Simulation summary

* sigma-AlTa2 (space group P42/mnm), (001) biaxial strain, ε_∥ = +2.4%, ε_⊥ = 0: DFT-r2SCAN density of states within about 0.4 eV of the Fermi level 0.609 states/eV per atom, mean in-plane stress, positive in tension 9.540 GPa
* ordered NbW0.5Mo0.5Co4 (space group P3m1): r²SCAN+rVV10 (remark: doubtful: a missing or small moment may come from starting with too little spin, or none) density of states within about 0.4 eV of the Fermi level 1.431 states/eV per atom
* Ir3Ca5S12 (space group P-62m), ε_[1-100] = -0.8%, uniaxial: DFT-HSE06 density of states within about 0.4 eV of the Fermi level 0.421 states/eV per atom
* ZnPdLa (space group Pnma): r²SCAN+SOC density of states within about 0.4 eV of the Fermi level 0.631 states/eV per atom
* Co3Ru4Cu5 (space group P3m1): r²SCAN+rVV10 density of states within about 0.4 eV of the Fermi level 0.719 states/eV per atom, spin polarisation near the Fermi level -21.24 %, largest spin moment on one atom 1.969 μB
* Sc3TeS2 (space group P-3m1), under biaxial strain of -1.5% in the (0001) plane: r²SCAN+D3(BJ) density of states within about 0.4 eV of the Fermi level 0.545 states/eV per atom, energy relative to the unstrained cell 4.176 meV/atom, mean in-plane stress, positive in tension -1.960 GPa
* AuUSb2 (space group P4/nmm), under biaxial strain of +2% in the (001) plane: DFT-HSE06 density of states within about 0.4 eV of the Fermi level 0.468 states/eV per atom
* AgCu2Hf3S8 (space group R-3m): DFT-r2SCAN density of states within about 0.4 eV of the Fermi level 0.301 states/eV per atom
* YV4Cu3O12 (space group Im-3): DFT-PBEsol density of states within about 0.4 eV of the Fermi level 0.385 states/eV per atom, spin polarisation near the Fermi level 15.11 %, largest spin moment on one atom 0.187 μB
* Ti2TaNbNi2Al10 (space group I4/mmm): TASK density of states within about 0.4 eV of the Fermi level 0.544 states/eV per atom, spin polarisation near the Fermi level 2.60 %, largest spin moment on one atom 1.002 μB
* In3Ag8 (space group C2/m): DFT-r2SCAN density of states within about 0.4 eV of the Fermi level 0.266 states/eV per atom
* Lu3S4 (space group I-43d): TM density of states within about 0.4 eV of the Fermi level 0.534 states/eV per atom
* Nb3Co4Ge4 (space group Immm): optB86b-vdW density of states within about 0.4 eV of the Fermi level 0.713 states/eV per atom
* Zr5Ge3 (space group P63/mcm), at p = 12 GPa: DFT-PBEsol density of states within about 0.4 eV of the Fermi level 0.485 states/eV per atom
* CrW4NbTiTa (space group Cm): DFT-PBEsol density of states within about 0.4 eV of the Fermi level 0.860 states/eV per atom
* Ni2NpGe2 (space group P4/mmm), +1.5% [001] uniaxial strain, lateral dimensions fixed: DFT-PBEsol density of states within about 0.4 eV of the Fermi level 1.819 states/eV per atom, largest spin moment on one atom 3.608 μB
* TiZrHfN3 (space group Cm): DFT-PBEsol density of states within about 0.4 eV of the Fermi level 0.342 states/eV per atom, energy relative to the P2/m order -4.487 meV/atom
* FeNb2Ta3 (space group Cmmm), ferromagnetic configuration: DFT-HSE06 density of states within about 0.4 eV of the Fermi level 0.927 states/eV per atom, spin polarisation near the Fermi level 2.68 %, largest spin moment on one atom 2.812 μB
* Fe3RuTi4 (space group I4/mmm), at p = 2 GPa: v2-sregTM (remark: doubtful: the average over energy may be far from the value at the Fermi level itself, and can even change the other way) density of states within about 0.4 eV of the Fermi level 0.345 states/eV per atom
* ordered La4PtSeTe0.5S1.5 (space group C2/m), under biaxial strain of -2.25% in the (100) plane: DFT-HSE06 density of states within about 0.4 eV of the Fermi level 0.448 states/eV per atom, energy relative to the unstrained cell 16.64 meV/atom, mean in-plane stress, positive in tension -4.569 GPa
* ordered Hf0.5Zr0.5Ta0.5Nb0.5Sn (space group Aem2): mBEEF density of states within about 0.4 eV of the Fermi level 0.572 states/eV per atom
* Nb5CrC3N3 (space group P3m1): DFT-r2SCAN density of states within about 0.4 eV of the Fermi level 0.438 states/eV per atom
* Ti5BSn3 (space group P63/mcm): DFT-r2SCAN density of states within about 0.4 eV of the Fermi level 0.679 states/eV per atom
* GaRu3Ge2 (space group P63/mmc): DFT (LDA) density of states within about 0.4 eV of the Fermi level 1.232 states/eV per atom
* NiRh6V5 (space group Immm), -3% [100] uniaxial strain, lateral dimensions fixed: DFT-HSE06 density of states within about 0.4 eV of the Fermi level 0.554 states/eV per atom, energy relative to the unstrained cell 13.28 meV/atom, uniaxial stress, positive in tension -10.95 GPa
* La3Ni2N6 (space group I4/mmm), at 1.5 GPa: DFT-PBEsol (remark: doubtful: the average over energy may be far from the value at the Fermi level itself, and can even change the other way) density of states within about 0.4 eV of the Fermi level 0.660 states/eV per atom
* Al3MnY3SiGe (space group P-6), spin polarization neglected: DFT-PBEsol density of states within about 0.4 eV of the Fermi level 0.759 states/eV per atom, energy relative to the ferromagnetic start 204.3 meV per Mn atom
* CoFeY2Ge4 (space group C2), Amm2 site ordering: DFT-r2SCAN density of states within about 0.4 eV of the Fermi level 0.693 states/eV per atom
* Pt2VHfSe8 (space group P2/m), ferromagnetic (010) sheets with alternating magnetization: rVV10 density of states within about 0.4 eV of the Fermi level 0.496 states/eV per atom, largest spin moment on one atom 1.239 μB, energy relative to the ferromagnetic start 98.41 meV per V atom
* PbAuZr (space group Pnma): MS-B86bl density of states within about 0.4 eV of the Fermi level 0.460 states/eV per atom
* AlPt12Fe3 (space group P4/mmm), (001) biaxial strain, ε_∥ = +2.25%, ε_⊥ = 0: DFT-PBEsol density of states within about 0.4 eV of the Fermi level 0.879 states/eV per atom, spin polarisation near the Fermi level -4.94 %, largest spin moment on one atom 3.393 μB, energy relative to the unstrained cell 23.77 meV/atom, mean in-plane stress, positive in tension 11.00 GPa
* RuMnCaGe2 (space group I-4m2), magnetic ordering: UUD: DFT-PBEsol density of states within about 0.4 eV of the Fermi level 0.663 states/eV per atom, spin polarisation near the Fermi level -3.46 %, largest spin moment on one atom 2.663 μB, energy relative to the parallel start 140.2 meV per Mn atom